1. low-density a-InGaZnO4 (ρ = 5.53 g/cm³), O atom (bonded to 1 Ga and 3 Zn; 3.87 Å from the defect) at an O vacancy (charge +2; the missing O was bonded to 2 Ga and 2 Zn; nearest metals Zn at 2.1 Å, Ga at 2.3 Å, Ga at 2.4 Å, Zn at 2.4 Å and Ga at 2.9 Å): DFT-r2SCAN (remark: such values missed their lab check; a learned potential made the glass) ¹⁷O QCC (C_Q) 1.50 MHz, EFG asymmetry parameter η 0.65
2. monoclinic O2Zr [P21/c], point defect Ge_Zr, lowest-energy configuration for each charge state: DFT-r2SCAN (remark: not checked against measurements) charge-state +1 relaxation volume, Fermi level pinned to the valence band edge -4.9 Å^3, V_rel (q = +1, EF = CBM) -4.8 Å^3
3. TaOCl2⁻ + Cl dissociation channel of electron attachment to an isolated TaOCl3 molecule: B2GP-PLYP-D3(BJ)//ωB97X-D3(BJ) (remark: not checked against measurements) thermodynamic energy threshold E_thr at 0 K 3.03 eV
4. Al(N(CH3)2)2Cp adsorbed on Al-terminated RuAl(100): optB88-vdW//rev-vdW-DF2 (remark: the same calculation in rev-vdW-DF2 missed its lab check) formation energy relative to gas-phase Al(N(CH3)2)2Cp -3.21 eV, formation energy w.r.t. Al(s) + CH4(g) + NH3(g) + H2(g) 5.70 eV
5. gas-phase reaction CoCp2 + Si(NH2)4 → Co(NHSi(NH2)3)Cp + CpH, second reactant: a molecular model of an amino group; surface modeled: silicon nitride: PBE0-D3(BJ)//ωB97X-D3(BJ) (remark: not checked against measurements; the saddle lies below the separated products; another of the model's groups binds in the highest saddle, which may lie too low) activation enthalpy ΔH‡ at 298 K (quartet pathway, relative to isolated reactants) 69.2 kJ mol⁻¹
6. gas-phase reaction MoOCl4 + SiF(OSiH3)3 → MoOCl3F + SiCl(OSiH3)3, second reactant: a molecular model of a fluoride; surface modeled: silica: r2SCAN-D4//ωB97X-D3(BJ) (remark: not checked against measurements) singlet TS enthalpy relative to isolated reactants (T = 298 K) 81.1 kJ mol⁻¹
7. 4H-CSi [P63mc], point defect As_Si, 4H polytype, charge +1, on the Si site with 4 C at 1.88 to 1.89 Å, atom: C with 3 Si at 1.90 to 1.91 Å and 1 As at 1.92 Å, 1.9 Å from the defect: DFT-r2SCAN ground-state q_Bader(C) -2.24 e, Δq_Bader(C) relative to the pristine bulk 0.49 e
8. RhBr⁻ + Br dissociation channel of electron attachment to an isolated RhBr2 molecule: PBE0-D3(BJ)//ωB97X-D3(BJ) (remark: not checked against measurements) thermodynamic energy threshold E_thr at 0 K 1.12 eV
9. α-cristobalite SiO2(101) with a single-silanol surface concentration of 4.9 × 10¹⁴ cm⁻², reaction O-SiH2(NEt2)* + NH2 → O-SiH(NEt2)* + NH3 (hydrogen abstraction by a radical; following O-H* + SiH2(NEt2)2 → O-SiH2(NEt2)* + HNEt2; the grafted Si is bonded to one O of the surface), periodic cell with a 1.63 nm² cross section: HSE06-D3(BJ)//r2SCAN+rVV10 with a CCSD(T) cluster correction (remark: not checked against measurements) net energy change from isolated reactants to isolated products -0.66 eV, net energy change for adsorption plus surface reaction, starting from separated reactants and excluding product desorption -1.19 eV, energy cost of releasing the product molecule from the surface into the gas phase 0.53 eV
10. HI(ads) on Ru(0001): RPBE//rev-vdW-DF2 (remark: the same calculation in rev-vdW-DF2 missed its lab check on binding energies; some starts fell apart, so it may be short-lived) free energy of adsorption with harmonic vibrational contributions at 200 °C and 10 Pa 0.87 eV, free energy of adsorption with harmonic vibrational contributions at 300 °C and 10 Pa 1.08 eV, free energy of adsorption with harmonic vibrational contributions at 400 °C and 10 Pa 1.29 eV
11. an extra Mo atom in amorphous Ta50N32O18, relaxed from the largest voids, mean over sites: RPBE on r2SCAN geometries (remark: the same calculation in r2SCAN missed its lab check; a learned potential made the glass; some hops end in hardly any well; a lower path may be missing; the glass settled further at some sites; single hops understate the barrier to diffusion) migration barrier of the lowest-energy single hop, relative to its starting site 1.53 eV, E_sol at the TS of the minimum-barrier hop (vs. bulk Mo) 2.88 eV
12. gaseous ZrO⁻, doublet, anion of: zirconium monoxide: ωB97X-D3(BJ) ZPE 0.057 eV, vibrational constant ωe 922 cm-1
13. amorphous indium gallium oxide with an atomic In:Ga ratio of 1:5, O atom (bonded to 1 In and 3 Ga at 1.86 to 2.54 Å), quenched, defect-free, sample ID 2: HSE06 on r2SCAN geometries (remark: such values missed their lab check; a learned potential made the glass) ¹⁷O QCC (C_Q) -2.31 MHz
14. Al2O3 [R-3c], cleavage on the (10-11) plane, corundum-type structure, cut between atomic planes 0.44 Å apart, with O outermost on both sides: DFT-r2SCAN rigid decohesion energy at an opening of 0.15 Å 0.264 J m-2, rigid decohesion energy at an opening of 0.3 Å 0.878 J m-2, rigid decohesion energy at an opening of 0.45 Å 1.646 J m-2, rigid decohesion energy at an opening of 0.51 Å 1.968 J m-2, rigid decohesion energy at an opening of 0.6 Å 2.451 J m-2, rigid decohesion energy at an opening of 0.8 Å 3.466 J m-2
15. orthorhombic HfO4Zr [Cmmm], point defect P_i: r2SCAN with HSE06 band edges (remark: a lower state may be missing; the host's gap may be too narrow) (+3/-1) charge transition level above the VBM 3.77 eV, (+3/-1) charge transition level below the CBM 1.53 eV
16. [TeO(C2O4)(OH)3]⁻ anion in water, distorted octahedral, singlet, ligand bound by 2 carboxyl O; ligand, in any protonation state: oxalate: ωB97M-V/SMD//B3LYP-D4 with no outer waters lowest tellurium–carboxyl oxygen Wiberg bond order 0.39, largest Wiberg bond index between Te and a carboxyl O of the ligand 0.41, WBI for the terminal Te–oxo bond 0.99, lowest Wiberg index between tellurium and a hydroxo ligand 0.60, largest Wiberg index between tellurium and any coordinated OH⁻ 0.62